Simulation summary

compound	space group	functional	result
CoPtNiCuAl4	I4mm	PBEsol+DMFT	maximum long-time d-shell magnetic moment in the paramagnetic phase 0.604 μ_B; largest instantaneous d-shell magnetic moment 1.420 μ_B; quasiparticle mass renormalisation 1.780
trigonal BaVAsO6	P312	PBEsol+DMFT	maximum long-time d-shell magnetic moment in the paramagnetic phase 0.019 μ_B; largest instantaneous d-shell magnetic moment 1.431 μ_B